ScAlTaNbO8 (Cm) by DFT-r2SCAN -> mean interatomic distance between aluminum and its 6 nearest neighbouring atoms 1.955 Å, mean interatomic distance between scandium and its 6 nearest neighbouring atoms 2.076 Å
YAu4Sn (P4/mmm), neutral Y vacancy, 24-atom cell, from the pure elements by rMS-RPBEl (remark: doubtful: it includes the strain energy of another functional's geometry) -> defect formation energy 4.05 eV
HfW2Sn (P21/m) by DFT-PBEsol -> N(E) within ~0.4 eV of EF 0.549 states/eV per atom
GeSc2Te4 (I-4) by DFT-PBEsol -> C44 4.54 GPa, ν_VRH 0.398, longitudinal acoustic velocity (polycrystalline average) 2.384 km s⁻¹, transverse wave speed cT in a polycrystalline solid 0.983 km s⁻¹, Debye temperature ΘD from the average sound velocity 101.3 K
Fe5Pt2PdNi2 (P4/mmm), (110) surface, 7.4 Å film by DFT-r2SCAN -> N(E) within ~0.2 eV of EF 0.751 states/eV per atom, spin polarization near the Fermi level -64.87 %, highest spin moment of any atom 3.378 μ_B
Y-Zr-Rh compound Y2ZrRh3 (P-3m1) by DFT-r2SCAN -> a 4.742 Å, c lattice constant 5.911 Å, density 8.333 g/cm³, mean distance to the closest neighbouring atom 2.841 Å, smallest interatomic separation 2.819 Å
tantalum tin selenide Ta2Sn3Se10 (P-1), substitutional bismuth impurity at the tin site (Bi_{Sn}) (site 1 of 2), substituted fraction x = 1/6 by r²SCAN+D3(BJ) -> substitution energy E_sub 0.70 eV
iridium nickel silicide IrNiSi (F-43m) by DFT-PBEsol -> K0 233 GPa
Ba-In-Ga compound Ba3In3Ga2 (P6_3/mmc), neutral indium-on-gallium antisite (In_{Ga}), 32-atom simulation cell by HISS -> N(E) within ~0.4 eV of EF 0.391 states/eV per atom
Ni-Ag-Al compound Ni3AgAl4 (P4/mmm), substitutional cobalt impurity at the nickel site (Co_{Ni}) (site 1 of 2), substituted fraction x = 1/12 by SevenNet-l3i5 (machine-learned potential) -> substitution energy E_sub -0.05 eV
FeSn2 (iron distannide) (I4/mcm), substitutional titanium impurity at the iron site (Ti_{Fe}), doped with 25% titanium by DFT-PBEsol (remark: not the ground state) -> a 6.558 Å, c lattice constant 5.282 Å, mean dopant–neighbour distance over the 10 closest atoms 2.805 Å, lattice volume change on a per-atom basis 4.472 %
V-Ru compound V8Ru (I4/mmm), (101) face, 11.2 Å thick by HISS -> N(E) within ~0.2 eV of EF 0.852 states/eV per atom
scandium niobium arsenide ScNbAs (P4/nmm) by optB88-vdW -> N(E) within ~0.4 eV of EF 0.670 states/eV per atom
RbAuI4O12 (C2), neutral missing iodine atom (v_{I}) (site 2 of 2), 36-atom simulation cell by DFT (LDA) -> net spin magnetization integrated over the cell 1 μ_B, highest spin moment of any atom 0.352 μ_B
ordered Sn0.5Ge1.5C3 (R3m) by r²SCAN+rVV10 -> ΔHf 1.04 eV atom⁻¹
LiGe2As3 (Imm2) by DFT-r2SCAN -> a 3.946 Å, cell length b 11.99 Å, c lattice constant 5.836 Å, density 4.534 g/cm³, mean distance to the closest neighbouring atom 2.415 Å, mean interatomic distance between germanium and its 4 nearest neighbouring atoms 2.451 Å
silver chromium tin sulfide Ag2Cr2SnS6 (C2/m) by MACE-MPA-0 (machine-learned potential) -> Hill shear modulus 15.79 GPa, VRH Young's modulus 43.20 GPa, ν_VRH 0.368, longitudinal acoustic velocity (polycrystalline average) 4.245 km s⁻¹, transverse wave speed cT in a polycrystalline solid 1.939 km s⁻¹, Debye temperature ΘD from the average sound velocity 229.9 K
TaWCN (P-6m2), neutral W vacancy (next to 6 C), 32-atom cell, from the pure elements by DFT (LDA) (remark: doubtful: it includes the strain energy of another functional's geometry) -> defect formation energy 6.97 eV
NiAgIn4 (P4/mmm), neutral In vacancy, 24-atom cell, from the pure elements by DFT (LDA) (remark: doubtful: it includes the strain energy of another functional's geometry) -> defect formation energy 1.67 eV
platinum nickel germanide Pt5NiGe3 (Amm2) by DFT-r2SCAN -> ΔHf -0.36 eV atom⁻¹
Ga4Al3AsSb6 (P1) by DFT-PBEsol -> theoretical energy of the lowest unoccupied state relative to the highest occupied state 0.000 eV
Mg-Cu-Al compound MgCu6Al (P-6m2), neutral carbon in an interstitial position (C_{i}), 24-atom simulation cell by DFT-PBEsol -> N(E) within ~0.4 eV of EF 0.283 states/eV per atom
aluminum silicide Al12Si (Im-3), (001) face, 11.4 Å thick by r²SCAN+D3(BJ) -> γ_surf 1.17 J m-2
ZnSiO3 (zinc metasilicate) (R3m), (11-20) face, 6.3 Å thick by DFT-r2SCAN -> γ_surf -0.20 J m-2